Computed values

intermetallic AgPd (P3m1), +2.4% biaxial strain in the (11-20) plane, other dimensions held; PBE; density of states within about 0.2 eV of the Fermi level 0.786 states/eV per atom; mean Fermi velocity 4.110 10⁵ m/s; energy relative to the unstrained cell 15.16 meV/atom; mean in-plane stress, positive in tension 5.737 GPa
manganese molybdenum nitride MnMoN2 (P6_3/mmc); revPBE; density of states within about 0.2 eV of the Fermi level 0.409 states/eV per atom; largest spin moment on one atom 2.148 μB
magnesium tin selenide MgSnSe2 (P4/mmm); r2SCAN+rVV10; density of states within about 0.2 eV of the Fermi level 0.048 states/eV per atom; shear modulus (Hill average) 35.01 GPa; Young's modulus (Hill average) 88.10 GPa; elastic constant C11 106.4 GPa; elastic constant C12 57.47 GPa; elastic constant C13 19.84 GPa
indium phosphide In7P (P-6m2); TPSS (remark: doubtful); density of states within about 0.2 eV of the Fermi level 0.512 states/eV per atom
AgHfS2 (R3m); r2SCAN; density of states within about 0.2 eV of the Fermi level 0.375 states/eV per atom; mean Fermi velocity 5.141 10⁵ m/s
intermetallic AuAg3 (Cmmm), +2.4% shear strain between [010] and [100]; PBE; density of states within about 0.2 eV of the Fermi level 0.292 states/eV per atom; energy relative to the unstrained cell 1.021 meV/atom; shear stress 0.884 GPa
cobalt nickel silicide CoNiSi4 (R-3m), +2% biaxial strain in the (0001) plane; SCAN; density of states within about 0.2 eV of the Fermi level 0.179 states/eV per atom
ordered FeHg0.5Cd0.5 (Fm-3m); PBE (remark: not the ground state); density of states within about 0.2 eV of the Fermi level 1.823 states/eV per atom; mean Fermi velocity 1.559 10⁵ m/s; largest spin moment on one atom 2.764 μB
tetragonal thorium diarsenide; PBEsol; density of states within about 0.2 eV of the Fermi level 0.363 states/eV per atom; shear modulus (Hill average) 45.48 GPa; Young's modulus (Hill average) 118.6 GPa; elastic constant C11 173.7 GPa; elastic constant C12 83.97 GPa; elastic constant C13 67.61 GPa
B2 NiMn (Pm-3m), -2% biaxial strain in the (001) plane; PBE; density of states within about 0.2 eV of the Fermi level 0.650 states/eV per atom; mean Fermi velocity 3.924 10⁵ m/s; spin polarisation near the Fermi level -54.42 %; largest spin moment on one atom 3.539 μB; mean in-plane stress, positive in tension 0.134 GPa
TiTa (Cmmm); PBE; density of states within about 0.2 eV of the Fermi level 1.821 states/eV per atom; mean Fermi velocity 3.463 10⁵ m/s; energy relative to the P-6m2 structure -84.35 meV/atom
monoclinic Cr3Se4, +1.6% uniaxial strain along [010]; LDA; density of states within about 0.2 eV of the Fermi level 0.333 states/eV per atom; spin polarisation near the Fermi level 90.17 %; largest spin moment on one atom 3.736 μB [observed: unstrained Cr3Se4 (C2/m): ordered moment 4 μB (for Cr, 4.2 K, Cr I site)]
MnSbO3 (R3m), -2% biaxial strain in the (0001) plane; PBEsol (remark: doubtful); density of states within about 0.2 eV of the Fermi level 0.139 states/eV per atom; spin polarisation near the Fermi level 93.35 %
iron nickel boride FeNiB2 (I-4m2), -3.6% biaxial strain in the (001) plane, other dimensions held; PBE; density of states within about 0.2 eV of the Fermi level 0.575 states/eV per atom; spin polarisation near the Fermi level -32.82 %; largest spin moment on one atom 0.998 μB; energy relative to the unstrained cell 43.96 meV/atom; mean in-plane stress, positive in tension -26.52 GPa
InGaNAs (Pmm2), -3% biaxial strain in the (100) plane; LDA; density of states within about 0.2 eV of the Fermi level 0.165 states/eV per atom; mean Fermi velocity 3.584 10⁵ m/s
intermetallic Pd6AlBi (P4/mmm); r2SCAN (remark: doubtful); density of states within about 0.2 eV of the Fermi level 0.270 states/eV per atom
MgGePBi (R3m); PBE+D3(BJ) (remark: doubtful); density of states within about 0.2 eV of the Fermi level 0.370 states/eV per atom
intermetallic Ta3Mo5 (Pmmm), -3% biaxial strain in the (010) plane; r2SCAN; density of states within about 0.2 eV of the Fermi level 0.512 states/eV per atom; energy relative to the unstrained cell 36.58 meV/atom; mean in-plane stress, positive in tension -12.22 GPa
aluminum (Al) (Fm-3m); PBEsol; density of states within about 0.2 eV of the Fermi level 0.391 states/eV per atom; mean Fermi velocity 14.95 10⁵ m/s; shear modulus (Hill average) 34.67 GPa; Young's modulus (Hill average) 91.31 GPa; elastic constant C11 122.0 GPa; elastic constant C12 63.49 GPa [observed: shear modulus 25 GPa, Young's modulus 68.9 GPa (wire), C11 106.75 GPa (single crystal, 298 K), C12 61.3 GPa (fcc)]
niobium monocarbide (NbC) (Fm-3m), on the lattice of HfC; LDA; density of states within about 0.2 eV of the Fermi level 0.401 states/eV per atom; mean Fermi velocity 7.573 10⁵ m/s
Fe3CoPtNi (P3m1); r2SCAN; density of states within about 0.2 eV of the Fermi level 0.596 states/eV per atom; spin polarisation near the Fermi level -58.24 %; largest spin moment on one atom 2.886 μB
bcc gold; AM05 (remark: doubtful); density of states within about 0.2 eV of the Fermi level 0.280 states/eV per atom
MgLuIn3Tl3 (P-4m2), +1% biaxial strain in the (001) plane; PBEsol; density of states within about 0.2 eV of the Fermi level 0.538 states/eV per atom; energy relative to the unstrained cell 0.413 meV/atom; mean in-plane stress, positive in tension 0.265 GPa
AsTe (Fm-3m); PBE (remark: doubtful); density of states within about 0.2 eV of the Fermi level 0.568 states/eV per atom; mean Fermi velocity 14.33 10⁵ m/s
Au2SiP2 (Cmcm), at 3 GPa; r2SCAN; density of states within about 0.2 eV of the Fermi level 0.310 states/eV per atom
intermetallic Ag4CuAl5 (P-6m2), -1.5% uniaxial strain along [0001]; PBEsol; density of states within about 0.2 eV of the Fermi level 0.266 states/eV per atom; uniaxial stress, positive in tension -2.592 GPa
BaSrRu2O6 (P4/mmm), -4.5% biaxial strain in the (001) plane; PBE; density of states within about 0.2 eV of the Fermi level 0.702 states/eV per atom; mean in-plane stress, positive in tension -12.44 GPa
ScPb2BiS6 (Fm-3m); optB86b-vdW; density of states within about 0.2 eV of the Fermi level 0.623 states/eV per atom
CoRuGeSi (Pm); PBEsol; density of states within about 0.2 eV of the Fermi level 0.606 states/eV per atom; spin polarisation near the Fermi level -19.94 %; largest spin moment on one atom 0.535 μB
barium calcium osmium oxide Ba2CaOsO6 (Fm-3m); PBEsol; density of states within about 0.2 eV of the Fermi level 0.529 states/eV per atom; spin polarisation near the Fermi level 63.99 %; largest spin moment on one atom 1.002 μB
intermetallic FeNi2 (I4/mmm), +2.4% biaxial strain in the (001) plane; PBEsol; density of states within about 0.2 eV of the Fermi level 0.778 states/eV per atom; mean Fermi velocity 3.752 10⁵ m/s; spin polarisation near the Fermi level -54.02 %; largest spin moment on one atom 2.597 μB; energy relative to the unstrained cell 9.185 meV/atom; mean in-plane stress, positive in tension 5.758 GPa
cobalt(II) selenide (CoSe) (P6_3/mmc), +0.5% uniaxial strain along [0001]; LDA; density of states within about 0.2 eV of the Fermi level 0.939 states/eV per atom